Simulation summary

formula & space group & functional & avg. NN distance at the Au site (6 neighbors) [angstrom] \\
\hline
CrAuO2 & C2/m & LDA & 2.596 \\